Computed values

Task: estimate the HSE06 result for the C(O)-Ga(Al) associate in α-Al2O3 (R-3c) (charge 0, spin 1, about C1 symmetry, nucleus: Al with 5 O at 1.83 to 2.06 Å and 1 C at 2.08 Å, 2.08 Å from the atom with the most spin) (remark: the isotropic part lacks core polarization).
Answer: principal ²⁷Al hyperfine value (smallest in size) 27.0 MHz, principal ²⁷Al hyperfine value (middle in size) 27.2 MHz and principal ²⁷Al hyperfine value (largest in size) 45.1 MHz

Task: estimate the HSE06 result for the Sc(Al)-Ti(Al) associate in AlN (charge -1, spin 1, about Cs symmetry, nucleus: Al with 4 N at 1.85 to 1.92 Å, 3.27 Å from the atom with the most spin, mean of 2 alike) (remark: the isotropic part lacks core polarization).
Answer: principal ²⁷Al hyperfine value (smallest in size) 2.25 MHz, principal ²⁷Al hyperfine value (middle in size) 2.65 MHz and principal ²⁷Al hyperfine value (largest in size) 3.46 MHz